Calculated properties

Q: What does WC give for In5GaPAs5 (space group Cm)?
A: The volume is 27 Å³/atom.

Q: What does DFT-PBEsol give for a sheet of SnPbPt2S3Se5 (remark: doubtful)?
A: The ionization potential is 5.8 eV.

Task: estimate the DFT-PBEsol result for the (001) surface plane of orthorhombic Pb3S2Se (space group Immm, #71) (19.0 Å film).
Answer: mean distance to the nearest neighbour 2.861 Å, distance between the film's outermost nuclei 16.81 Å and shortest distance between two atoms 2.781 Å

Q: What does revPBE+D3(BJ) give for neutral antisite phosphorus on the arsenic sublattice in monoclinic Al6P3As2Sb (space group C2, #5) (36-atom cell, from the pure elements) (remark: doubtful: it includes the strain energy of another functional's geometry)?
A: The formation energy is -0.3 eV.

Q: What does DFT-PBE give for In3GaN4 (space group Pm)?
A: The mean distance from In to its 4 nearest neighbours is 2.175 Å.

Q: What does DFT-PBEsol give for the (11-20) surface plane of rhombohedral KInS2 (space group R-3m, #166) (3.9 Å film)?
A: The surface energy is 0.2 J/m2.

Task: estimate the LDA (VWN) result for a manganese atom occupying a cobalt lattice site in tetragonal Fe3Co (space group P4/mmm, #123) (25% Mn).
Answer: density of states within about 0.4 eV of the Fermi level 1.028 states/eV per atom, spin polarisation near the Fermi level 13.52 %, net spin moment of the cell 33.46 μB and largest spin moment on one atom 2.339 μB

Q: What does revPBE give for tetragonal Sc2Hf2CuAg3 (space group I4mm, #107)?
A: The density of states within about 0.4 eV of the Fermi level is 1.048 states/eV per atom.

Task: estimate the PET-OMat-S (machine-learned potential) result for the (010) surface plane of orthorhombic Ca2PdCd (space group Amm2, #38) (4.2 Å film).
Answer: surface energy 0.5 J/m2

Task: estimate the r2SCAN+rVV10 result for an atomically thin sheet of trigonal TiS2 (space group P-3m1, #164) (2 layers).
Answer: electron affinity 5.9 eV

Task: estimate the DFT-PBE result for the (110) surface of TaCo2Al (space group P4/mmm) (5.9 Å film).
Answer: work function 4.1 eV

Q: What does WC give for a neutral oxygen interstitial defect in trigonal SnSi2Ge3 (space group P3m1, #156) (24-atom cell)?
A: The density of states within about 0.4 eV of the Fermi level is 0.067 states/eV per atom.

Q: What does DFT-PBE give for a neutral Cu-on-Se antisite in chalcopyrite CuGaSe2 (space group I-42d) (32-atom cell)?
A: The mean outward shift of the defect site's first shell of neighbours is 0.025 Å and the largest shift of a host atom is 0.302 Å.

Q: What does DFT-PBEsol give for xenotime-type ScPO4?
A: The static dielectric constant is 11.

Q: What does optB88-vdW give for a lead atom occupying an aluminum lattice site in cubic NbRu2Al (space group Fm-3m, #225) (1 in 8)?
A: The density of states within about 0.4 eV of the Fermi level is 0.353 states/eV per atom.

Q: What does SevenNet-0 (machine-learned potential) give for Ti2TaNbB8 (space group Pmmm)?
A: The volume is 9 Å³/atom.

Task: estimate the hybrid DFT (HSE06) result for an atomically thin sheet of 4H-SnS2 (space group P63mc, #186) (3 layers).
Answer: calculated smallest direct gap 2.401 eV
Experiment gives bulk SnS2 (CdI2 type (C6), P-3m1) a smallest direct gap of 2.88 eV (direct transition, optical absorption).

Task: estimate the MACE-MPA-0 (machine-learned potential) result for the (110) surface plane of tetragonal YPtZn (space group I4mm, #107) (12.4 Å film).
Answer: surface energy 0.8 J/m2

Task: estimate the DFT (r2SCAN) result for maslovite (PtBiTe).
Answer: lattice constant a 6.725 Å

Task: estimate the DFT (r2SCAN) result for monoclinic ordered Ta0.5Nb0.5Mo0.5W0.5As4 (space group Cm, #8).
Answer: volume 18 Å³/atom

Q: What does DFT (LDA) give for GeBi2S2Te2 (space group R3m)?
A: The volume is 27 Å³/atom.

Task: estimate the r2SCAN+D3(BJ) result for rhombohedral InSbTe3 (space group R3m, #160) (remark: doubtful).
Answer: density of states within about 0.4 eV of the Fermi level 0.191 states/eV per atom

Task: estimate the DFT-PBE result for the (111) surface plane of cubic Mg2Si (11.0 Å film) (remark: doubtful: it includes the strain energy of another functional's geometry).
Answer: surface energy 0.6 J/m2

Q: What does DFT-PBEsol give for cubic ordered Sn0.375Si0.625 (space group P-43m, #215)?
A: The electron effective mass is 0.17 m_e.